Simulation summary

thermal ALD of Ru on Ru(10-11) from Ru(C6H6)(chd), then O2, then H2, doses: 10 Pa for 2 s then 100 Pa for 10 s then 100 Pa for 10 s, with 5 s purges, chd: 1,3-cyclohexadiene by a mean-field microkinetic model on optB88-vdW//rev-vdW-DF2 (worse than guessing on published processes) (remark: this model missed its lab check; the model has no sink for the precursor's carbon, so any that stays limits growth; no sign that the precursor is stable; saturation is unsure, as dense layers rebuild the surface; the window has gaps) -> upper edge of the ALD window within the scanned range of 50 to 400 °C 400 °C
thermal ALD of Ni on Ni(111) with an Ni(iPr-dad)2 half-cycle followed by a N2H4 half-cycle, doses: 10 Pa for 2 s then 100 Pa for 10 s, with 5 s purges, iPr-dad: 1,4-diisopropyl-1,4-diazabutadiene by a mean-field microkinetic model on optB88-vdW//rev-vdW-DF2 (worse than guessing on published processes) (remark: this model missed its lab check; the model has no sink for the precursor's carbon, so any that stays limits growth; no sign that the precursor is stable; saturation is unsure, as dense layers rebuild the surface) -> upper edge of the ALD window within the scanned range of 50 to 400 °C 400 °C
Pt(CH3)2(CO)2/N2O thermal ALD process for Pt on Pt(111), doses: 10 Pa for 2 s then 100 Pa for 10 s, with 5 s purges by a mean-field microkinetic model on optB88-vdW//rev-vdW-DF2 (worse than guessing on published processes) (remark: this model missed its lab check; the model has no sink for the precursor's carbon, so any that stays limits growth; no sign that the precursor is stable; saturation is unsure, as dense layers rebuild the surface) -> upper edge of the ALD window within the scanned range of 50 to 400 °C 400 °C
thermal ALD of Rh on Rh(100) from Rh(cod)Cp, then H2, doses: 10 Pa for 2 s then 100 Pa for 10 s, with 5 s purges, cod: 1,5-cyclooctadiene by a mean-field microkinetic model on r2SCAN+rVV10//rev-vdW-DF2 (worse than guessing on published processes) (remark: this model missed its lab check; the model has no sink for the precursor's carbon, so any that stays limits growth; no sign that the precursor is stable) -> upper edge of the ALD window within the scanned range of 50 to 400 °C 400 °C
thermal ALD of Cu on Cu(111) from Cu(P(CH3)3)Cp, then NH3, then H2, doses: 10 Pa for 2 s then 100 Pa for 10 s then 100 Pa for 10 s, with 5 s purges by a mean-field microkinetic model on optB88-vdW//rev-vdW-DF2 (worse than guessing on published processes) (remark: this model missed its lab check; the precursor already loosens a ligand as it lands; the model has no sink for the precursor's carbon, so any that stays limits growth; no sign that the precursor is stable) -> upper edge of the ALD window within the scanned range of 50 to 400 °C 400 °C
AB-type thermal ALD of Mo on Mo(321) (A = bis(ethylbenzene)molybdenum, B = O2), doses: 10 Pa for 2 s then 100 Pa for 10 s, with 5 s purges, PhEt: ethylbenzene by a mean-field microkinetic model on rev-vdW-DF2 (worse than guessing on published processes) (remark: this model missed its lab check; the growth of metal is probably false, as such processes give oxides; every site acts as a step edge in the model; the precursor already loosens a ligand as it lands; the model has no sink for the precursor's carbon, so any that stays limits growth; no sign that the precursor is stable; saturation is unsure, as dense layers rebuild the surface; rests on which adsorbates are assumed to crowd each other; the precursor may go on decomposing, so the real window may end far lower; the film may be impure; by-products leave only because the model's crowding weakens their binding) -> upper edge of the ALD window within the scanned range of 50 to 400 °C 400 °C
thermal ALD of Ir on Ir(211) from Ir(CH2CHCHCH2)Cp, then O3, doses: 10 Pa for 2 s then 100 Pa for 10 s, with 5 s purges by a mean-field microkinetic model on optB88-vdW//rev-vdW-DF2 (worse than guessing on published processes) (remark: this model missed its lab check; every site acts as a step edge in the model; the precursor already loosens a ligand as it lands; the model has no sink for the precursor's carbon, so any that stays limits growth; no sign that the precursor is stable; crowding rests on a rough rule; saturation is unsure, as dense layers rebuild the surface; near this end, the outcome rests on a by-product's vapour pressure, which is very unsure) -> upper edge of the ALD window within the scanned range of 50 to 400 °C 400 °C